Calculated properties

We ran HSE06 on the neutral point defect Si_Rh in ScRhCuSi₂ in I4̄m2, #119 (25-atom cell, μi = μi(pure element)) (remark: doubtful: it includes the strain energy of another functional's geometry) and found that its formation energy E_f is 2.11 eV.

We ran r²SCAN on the neutral point defect v_Br in RbMnVBr₆ in P312, #149 (27-atom cell, μi = μi(pure element)) (remark: doubtful: the reference from which the result counts may be unsound) and found that its formation energy E_f is 1.21 eV.

When a neutral Sn vacancy in Cd2SnS2Se in P3m1 (24-atom cell, from the pure elements) is calculated with r2SCAN+rVV10 (remark: doubtful), the formation energy E_f is 0.83 eV.

We ran PBEsol on the neutral point defect V_La in MgLa₂Si₂ in P4/mbm, #127 (30-atom cell, μi = μi(pure element)) and found that its formation energy E_f is 4.07 eV.